Computed values

Crystal & Symmetry & measured & Functional & K$_0$ [GPa] \\
\hline
CuAs & P63/mmc & - & r²SCAN & 113 \\
intermetallic TaNbPb & P4/nmm, No. 129 & - & r²SCAN & 74 \\
Ca1 Ge1 Si1 & R-3m, No. 166 & - & r2SCAN+rVV10 & 64 \\
Li2BaRuSi & P4/nmm & - & r²SCAN & 26 \\
intermetallic LaRhAl$_2$ & Cmcm, No. 63 & - & r²SCAN & 80 \\
LiAgGa2O4 & P-3m1 & - & r²SCAN & 148 \\
scandium indium telluride (Sc$_3$In$_2$Te$_6$) & C2/m, No. 12 & - & r2SCAN+rVV10 & 36 \\
ordered Mg$_{0.25}$Zn$_{0.75}$O & Pmn2$_1$, No. 31 & - & r²SCAN & 143 \\
O7 Si1 Ta2 & C2/c, No. 15 & - & r²SCAN & 114 \\
Cl2 F3 H1 O1 Sn2 & P1, No. 1 & - & r2SCAN+rVV10 & 26 \\
Ge4 K3 O24 Sr5 Ta4 & P-6m2, No. 187 & - & r²SCAN & 176 \\
cesium ruthenium oxide (CsRu$_2$O$_6$) & Fd-3m, No. 227 & - & r²SCAN & 131 \\
intermetallic CoPdPt & R-3m, No. 166 & - & r²SCAN & 218 \\
RuW5N6 & I4/mmm & - & r²SCAN & 364 \\
magnesium fluoride (MgF$_2$) & Pa-3, No. 205 & bulk modulus 123 GPa (PdF2 type) & r²SCAN & 116 \\
Li3 Mo4 N16 Si4 Ti3 & P2/m, No. 10 & - & r²SCAN & 119 \\
Ca2PtSi & Cmcm & - & r²SCAN & 69 \\
strontium lanthanum oxide (SrLa$_2$O$_4$) & P3m1, No. 156 & - & r2SCAN+rVV10 & 110 \\
Bi14Mo5O36 & C2 & - & r²SCAN & 73 \\
Ni8Al2Si & Cmmm & - & r²SCAN & 211 \\
intermetallic NaHfTa$_4$Bi & P4/nmm, No. 129 & - & r2SCAN+rVV10 & 68 \\
silver telluride (AgTe) & P-42$_1$m, No. 113 & - & r2SCAN+D4 & 40 \\
lutetium iridium oxide (Lu$_2$IrO$_6$) & P4$_2$/mnm, No. 136 & - & r²SCAN & 181 \\
As5 H3 S4 & P1, No. 1 & - & r2SCAN+rVV10 & 8 \\